Computed values

HSE06 at r²SCAN's lattice run on polar orthorhombic hafnia (Pca2₁), Hᵢ-Hᵢ associate, charge 0, C1 symmetry, local vibrational mode: the 2nd highest of 4, a rattling of H2 mixed with its rotation, which is far from harmonic finished: mode frequency (harmonic) = 1211 cm-1
RPBE//r²SCAN+rVV10 run on hydroxylated bixbyite In₂O₃(111), OH_br density = 3.4 nm⁻² (br = bridging), reaction O-H* + ZnMe2 → O-ZnMe* + CH4 (first ligand exchange), 1.78 nm² cell (remark: not checked against measurements) finished: E_ads before reaction (negative = bound) = 0.21 eV, energy of the separated products relative to the separated reactants = -0.17 eV, reaction energy ΔE, separated reactants → separated products, at the most favorable site found = -0.99 eV, E(adsorbed products) − E(separated reactants), before desorption = 0.00 eV, E_des of the gaseous product = -0.17 eV
RPBE ΔSCF on r²SCAN+rVV10 geometries run on bare Mo(110) slab, Cl atom (bonded to Si, and to Mo of the surface) of intact adsorbed SiMe3Cl, coverage 0.89 per nm² (remark: not checked against measurements; at best metastable, as a reacted form is lower) finished: core-level Cl 2p3/2 binding-energy shift (relative to Cl bonded to Si in gaseous SiMe3Cl, after adding the adsorbate-free surface's work function) = -0.76 eV
r²SCAN+rVV10 run on W(110) (clean surface), (cyclopentadienyl)tris(dimethylamido)hafnium adsorbed on a full inhibitor layer of N,N-dimethylaniline (bound by PhNMe2 → C8H10N* + ½ H2; 2.0 per nm²), 1.48 nm² cell (remark: not checked against measurements) finished: molecular adsorption energy (negative if bound) = -0.94 eV
ωB97M-V//ωB97X-D3(BJ) run on gaseous Rh(OAc), name: (acetato)rhodium (remark: not checked against measurements) finished: IE_v = 8.58 eV, AIE = 7.90 eV, vertical EA = 0.69 eV
PBE0-D3(BJ)/SMD//B3LYP-D4 run on aqueous-phase acidic hydrolysis of the silicon–nitrogen bond by H₃O⁺ in silicon nitride modeled as the Si(NH₂)₃-NHSiH₃ cluster, 3 further explicit waters, etchant at 1 mol/L, associative path (remark: this method missed its lab check) finished: ΔG(separated reactants → reactant complex) at 25 °C = -31.7 kJ/mol, first transition-state free energy referenced to the reactants at infinite separation (silicon–oxygen bond formation, 25 °C) = -4.2 kJ/mol, ΔG(INT1, adduct) at 25 °C relative to separated reactants = -22.8 kJ/mol, ΔG(TS2, 3 H transfers) vs. separated reactants at 25 °C = -10.8 kJ/mol, free energy of intermediate 2 (an adduct) with respect to the isolated reactants at 25 °C = -77.3 kJ/mol, free energy of the Si–O bond-forming transition state TS3 relative to the isolated reactants at 25 °C = -19.9 kJ/mol
scalar-relativistic Hartree-Fock run on pair of neutral Zn and In atoms in vacuum, lowest electronic state found, head-on collision, by centre-of-mass energy (remark: not checked against measurements) finished: turning-point distance for a collision energy of 1 eV = 2.330 Å, turning-point distance for a collision energy of 3 eV = 2.025 Å, turning-point distance for a collision energy of 10 eV = 1.677 Å, turning-point distance for a collision energy of 30 eV = 1.391 Å, turning-point distance for a collision energy of 100 eV = 1.116 Å, turning-point distance for a collision energy of 300 eV = 0.875 Å
PBEsol run on rhodium silicide (P2₁3), Rh_Si-V_Si pair (remark: not checked against measurements) finished: complex binding energy (Si vacancy and Rh on Si's site, isolated defects minus complex) = 0.21 eV